First-principles data

Q: What does PBEsol on HSE06 geometries give for the sodium-titanium pair (NaMg–TiMg) in MgO (magnesia) (charge 0, spin 1/2, about Cs symmetry, nucleus: Na with 6 O at 2.19 to 2.24 Å, part of the defect, 2.97 Å from the atom with the most spin)?
A: The ²³Na quadrupolar coupling constant C_Q is -0.50 MHz and the ∫(ρ↑ − ρ↓) dV over the atom's Voronoi cell is 0.002 electrons.